First-principles data

compound, space group, system, theory, remark, nearest-neighbor C-Ta distance (charge state -2) [angstrom], off-centre displacement of the C atom at charge -2 [angstrom]
B-Ta2O5, C2/c, "C on O's site, on the 8f site with 2 Ta neighbours at a mean 1.92 Å", DFT (r2SCAN), this charge state isn't settled, 1.87, 0.36